DFT results

LaPd2Ga [P6_3/mmc] by PBEsol+DMFT => maximum dynamically screened moment of a d shell in the paramagnetic state 0.005 μB, max. instantaneous d moment 0.737 μB, m*/m_band 1.009
V3PtN [Pm-3m] by PBEsol+DMFT => maximum dynamically screened moment of a d shell in the paramagnetic state 0.345 μB, max. instantaneous d moment 1.877 μB, m*/m_band 1.478
La2InNiB2N2 [P-4m2] by PBEsol+DMFT => maximum dynamically screened moment of a d shell in the paramagnetic state 0.071 μB, max. instantaneous d moment 1.007 μB, m*/m_band 1.124
AgMnSe2 [I-42d] by PBEsol+DMFT (remark: not the ground state) => maximum dynamically screened moment of a d shell in the paramagnetic state 4.438 μB, max. instantaneous d moment 4.517 μB